[DD-RSH-CAM with spin-orbit coupling] LiNbO3-type ZnSnO3: calculated band-gap energy = 4.5 eV [experiment: band gap = 3.4 eV]
[phonons alone in r2SCAN, at 300 K] Rh2InGe in P21/c: electron MFP at 300 K (r²SCAN, incl. SOC correction if any) = 6.4 nm, phonon contribution to the electrical resistivity at 300 K at the r2SCAN level, with any spin-orbit coupling (SOC) correction included = 31.49 micro-ohm cm